Simulation summary

Within rev-vdW-DF2, the band of the symmetric C-H stretch of CH3 bonded to Si (3 modes per cell) at the reacting site after the step O-H* + SiMe3(NMe2) → O-SiMe3* + HNMe2 on dimerized Si(100)-(2×1) slab with one Si–OH and one Si–H bond per dimer (all Si–OH on the same side of the row) (1.2 nm² cell) (remark: the product may have lower forms) is found to have a harmonic vibrational frequency (intensity-weighted average) of 2929 cm⁻¹.

Within r2SCAN-D4//PBE0-D3(BJ), the gas-phase reaction SiH3(NMe2) + H2O → SiH2(NMe2)(OH) + H2 (remark: not checked against measurements; the barrier from the reactants' complex may be much higher) is found to have an apparent enthalpy barrier of the single step at 298 K, relative to infinitely separated reactants of 110.1 kJ mol⁻¹.